First-principles data

HISS gives WC-type ZrS (space group P-6m2, no. 187) (-2% isotropic strain within the (10-10) plane) (remark: without LO-TO splitting) a highest zone-center phonon of 361 cm-1.